Calculated properties

magnesium orthoarsenate (Cmce) was studied in r²SCAN shifted to the HSE06 gap, where its onset of direct absorption at 1 per μm equals 5.31 eV, its calculated onset above band gap equals 0.23 eV, its onset of direct absorption at 10 per μm equals 6.31 eV, its direct absorption at 589 nm equals 0.00 per μm and its efficiency of an ideal solar cell 0.5 μm thick by direct absorption equals 0.0 %.
Within r²SCAN shifted to the HSE06 gap, Eu$_{2}$(CN$_{2}$)Cl$_{2}$ (C2/m) is found to have an onset of direct absorption at 1 per μm of 3.28 eV, a calculated onset above band gap of 0.14 eV, an onset of direct absorption at 10 per μm of 3.37 eV, a direct absorption at 589 nm of 0.00 per μm and an efficiency of an ideal solar cell 0.5 μm thick by direct absorption of 2.3 %.
Cu$_{2}$ZnTeO$_{6}$ (C2/c) was studied in r²SCAN shifted to the HSE06 gap, where its onset of direct absorption at 1 per μm equals 3.20 eV, its calculated onset above band gap equals 0.04 eV, its onset of direct absorption at 10 per μm equals 3.25 eV, its direct absorption at 589 nm equals 0.00 per μm and its efficiency of an ideal solar cell 0.5 μm thick by direct absorption equals 2.8 %.
Within r²SCAN shifted to the HSE06 gap, Pb$_{2}$B$_{2}$O$_{5}$ (P1) is found to have an onset of direct absorption at 1 per μm of 4.05 eV, a calculated onset above band gap of 0.29 eV, an onset of direct absorption at 10 per μm of 4.70 eV, a direct absorption at 589 nm of 0.00 per μm and an efficiency of an ideal solar cell 0.5 μm thick by direct absorption of 0.0 %.
Within r²SCAN+rVV10 shifted to the HSE06 gap, CsBiIn2Cl6 (R3) is found to have an onset of direct absorption at 1 per μm of 3.59 eV, a calculated onset above band gap of 0.09 eV, an onset of direct absorption at 10 per μm of 4.08 eV, a direct absorption at 589 nm of 0.00 per μm and an efficiency of an ideal solar cell 0.5 μm thick by direct absorption of 0.9 %.
Within r²SCAN+rVV10 shifted to the HSE06 gap, (PH4)(HI2) (Cm) is found to have an onset of direct absorption at 1 per μm of 4.52 eV, a calculated onset above band gap of 0.01 eV, an onset of direct absorption at 10 per μm of 4.62 eV, a direct absorption at 589 nm of 0.00 per μm and an efficiency of an ideal solar cell 0.5 μm thick by direct absorption of 0.0 %.
Within r²SCAN+rVV10 shifted to the HSE06 gap, silicon(IV) sulfide (C2) is found to have an onset of direct absorption at 1 per μm of 3.98 eV, a calculated onset above band gap of 0.28 eV, an onset of direct absorption at 10 per μm of 4.37 eV, a direct absorption at 589 nm of 0.00 per μm and an efficiency of an ideal solar cell 0.5 μm thick by direct absorption of 0.0 %.
C$_{11}$H$_{9}$F$_{3}$N$_{2}$O$_{3}$ (P-1) was studied in r²SCAN+rVV10 shifted to the HSE06 gap, where its onset of direct absorption at 1 per μm equals 3.73 eV, its calculated onset above band gap equals 0.13 eV, its onset of direct absorption at 10 per μm equals 3.89 eV, its direct absorption at 589 nm equals 0.00 per μm and its efficiency of an ideal solar cell 0.5 μm thick by direct absorption equals 0.5 %.
Ba2CdNpO6 (P21/c) was studied in r²SCAN shifted to the HSE06 gap, where its onset of direct absorption at 1 per μm equals 4.21 eV, its calculated onset above band gap equals 0.53 eV, its onset of direct absorption at 10 per μm equals 4.72 eV, its direct absorption at 589 nm equals 0.00 per μm and its efficiency of an ideal solar cell 0.5 μm thick by direct absorption equals 0.0 %.
the cesium potassium scandium fluoride Cs$_{2}$KSc$_{3}$F$_{12}$ (R-3m) was studied in r²SCAN shifted to the HSE06 gap, where its onset of direct absorption at 1 per μm equals 8.98 eV, its calculated onset above band gap equals 0.14 eV, its onset of direct absorption at 10 per μm equals 9.27 eV, its direct absorption at 589 nm equals 0.00 per μm and its efficiency of an ideal solar cell 0.5 μm thick by direct absorption equals 0.0 %.
the potassium vanadium bromide KVBr$_{3}$ (P6$_{3}$/mmc) was studied in r²SCAN+U+rVV10 shifted to the HSE06 gap, where its onset of direct absorption at 1 per μm equals 4.17 eV, its calculated onset above band gap equals 0.11 eV, its onset of direct absorption at 10 per μm equals 5.06 eV, its direct absorption at 589 nm equals 0.00 per μm and its efficiency of an ideal solar cell 0.5 μm thick by direct absorption equals 0.0 %.
Within r²SCAN+rVV10 shifted to the HSE06 gap, monoclinic PaK2RbS4 (#10) is found to have an onset of direct absorption at 1 per μm of 3.10 eV, a calculated onset above band gap of 0.36 eV, an onset of direct absorption at 10 per μm of 3.49 eV, a direct absorption at 589 nm of 0.00 per μm and an efficiency of an ideal solar cell 0.5 μm thick by direct absorption of 3.1 %.
C$_{4}$H$_{6}$N$_{4}$ (C2/c) was studied in r²SCAN+rVV10 shifted to the HSE06 gap, where its onset of direct absorption at 1 per μm equals 3.34 eV, its calculated onset above band gap equals 0.21 eV, its onset of direct absorption at 10 per μm equals 3.66 eV, its direct absorption at 589 nm equals 0.00 per μm and its efficiency of an ideal solar cell 0.5 μm thick by direct absorption equals 2.0 %.
La$_{3}$SiN$_{3}$Se$_{2}$ (R-3) was studied in r²SCAN shifted to the HSE06 gap, where its onset of direct absorption at 1 per μm equals 3.27 eV, its calculated onset above band gap equals 0.15 eV, its onset of direct absorption at 10 per μm equals 3.61 eV, its direct absorption at 589 nm equals 0.00 per μm and its efficiency of an ideal solar cell 0.5 μm thick by direct absorption equals 2.4 %.
Within r²SCAN shifted to the HSE06 gap + spin-orbit coupling, Cs2IBr (R-3m) is found to have an onset of direct absorption at 1 per μm of 4.82 eV, a calculated onset above band gap of 0.11 eV, an onset of direct absorption at 10 per μm of 5.46 eV, a direct absorption at 589 nm of 0.00 per μm and an efficiency of an ideal solar cell 0.5 μm thick by direct absorption of 0.0 %.
Within r²SCAN+rVV10 shifted to the HSE06 gap, C$_{15}$H$_{15}$N$_{3}$OS (P-1) is found to have an onset of direct absorption at 1 per μm of 3.39 eV, a calculated onset above band gap of 0.09 eV, an onset of direct absorption at 10 per μm of 3.44 eV, a direct absorption at 589 nm of 0.00 per μm and an efficiency of an ideal solar cell 0.5 μm thick by direct absorption of 1.7 %.
Within r²SCAN shifted to the HSE06 gap, Be3WN4 (Pmn21) is found to have an onset of direct absorption at 1 per μm of 4.55 eV, a calculated onset above band gap of 0.43 eV, an onset of direct absorption at 10 per μm of 4.83 eV, a direct absorption at 589 nm of 0.00 per μm and an efficiency of an ideal solar cell 0.5 μm thick by direct absorption of 0.0 %.
BaAl(BO3)F2 (P63/m) was studied in r²SCAN shifted to the HSE06 gap, where its onset of direct absorption at 1 per μm equals 8.77 eV, its calculated onset above band gap equals 0.47 eV, its onset of direct absorption at 10 per μm equals 9.00 eV, its direct absorption at 589 nm equals 0.00 per μm and its efficiency of an ideal solar cell 0.5 μm thick by direct absorption equals 0.0 %.
Fr3Cm(PO4)2 (P-3m1) was studied in r²SCAN shifted to the HSE06 gap, where its onset of direct absorption at 1 per μm equals 6.24 eV, its calculated onset above band gap equals 0.65 eV, its onset of direct absorption at 10 per μm equals 7.31 eV, its direct absorption at 589 nm equals 0.00 per μm and its efficiency of an ideal solar cell 0.5 μm thick by direct absorption equals 0.0 %.
Within r²SCAN shifted to the HSE06 gap, bismuth(III) arsenate (I4$_{1}$/amd) is found to have an onset of direct absorption at 1 per μm of 4.93 eV, a calculated onset above band gap of 0.06 eV, an onset of direct absorption at 10 per μm of 4.96 eV, a direct absorption at 589 nm of 0.00 per μm and an efficiency of an ideal solar cell 0.5 μm thick by direct absorption of 0.0 %.
Within r²SCAN shifted to the HSE06 gap, CsH$_{3}$P$_{2}$O$_{6}$ (P-1) is found to have an onset of direct absorption at 1 per μm of 7.37 eV, a calculated onset above band gap of 0.10 eV, an onset of direct absorption at 10 per μm of 7.55 eV, a direct absorption at 589 nm of 0.00 per μm and an efficiency of an ideal solar cell 0.5 μm thick by direct absorption of 0.0 %.
Within r²SCAN shifted to the HSE06 gap + spin-orbit coupling, the cesium lead magnesium bromide Cs$_{3}$Pb$_{2}$MgBr$_{9}$ (P-3m1) is found to have an onset of direct absorption at 1 per μm of 2.91 eV, a calculated onset above band gap of 0.23 eV, an onset of direct absorption at 10 per μm of 3.06 eV, a direct absorption at 589 nm of 0.00 per μm and an efficiency of an ideal solar cell 0.5 μm thick by direct absorption of 5.2 %.
Within r²SCAN shifted to the HSE06 gap, the potassium lithium platinum fluoride K$_{3}$Li$_{2}$PtF$_{9}$ (P-3m1) is found to have an onset of direct absorption at 1 per μm of 5.04 eV, a calculated onset above band gap of 0.25 eV, an onset of direct absorption at 10 per μm of 5.68 eV, a direct absorption at 589 nm of 0.00 per μm and an efficiency of an ideal solar cell 0.5 μm thick by direct absorption of 0.0 %.
the potassium lithium strontium chloride K$_{2}$LiSrCl$_{5}$ (Cmc2$_{1}$) was studied in r²SCAN+rVV10 shifted to the HSE06 gap, where its onset of direct absorption at 1 per μm equals 6.77 eV, its calculated onset above band gap equals 0.23 eV, its onset of direct absorption at 10 per μm equals 7.53 eV, its direct absorption at 589 nm equals 0.00 per μm and its efficiency of an ideal solar cell 0.5 μm thick by direct absorption equals 0.0 %.